[PBEsol ΔSCF on r2SCAN geometries] monoclinic ZrO2 (P21/c), Hf on Zr's site next to interstitial O, charge +2, atom: O with 2 O at 1.47 to 1.50 Å and 2 Zr at 2.29 to 2.60 Å, part of the defect (remark: such values missed their lab check; less sure, as charge may have moved towards the hole): O 1s core-level binding energy shift relative to the average over O sites in the perfect crystal = 5.32 eV
[PBEsol ΔSCF on HSE06 geometries] orthorhombic HfO₂(100) slab supported on non-crystalline Al₂O₃, O atom (bonded to 4 Al at 1.78 to 2.03 Å; 1.5 Å into the amorphous Al2O3 from the interface) in a stack (remark: atoms' shifts narrowly missed their lab check; one small model of the interface): ΔE_B(O 1s) referenced to the average line position inside the a-Al₂O₃ layer = -0.29 eV, initial-state shift ΔE_B of the O 1s level relative to its mean in the interior of the amorphous Al₂O₃ = -0.01 eV, O 1s final-state shift vs. the mean BE inside the a-Al₂O₃ layer = -0.28 eV